Within DD-PBE0, substitutional F at the O site in low-density amorphous InGaZnO4 (ρ = 5.53 g/cm³) (averaged across sites) (remark: a learned potential made the glass; not checked against measurements; some of its traps are shallow in r2SCAN, and may ionise in a larger cell) is found to have a transition level below conduction band (+1/-1) of -0.08 eV.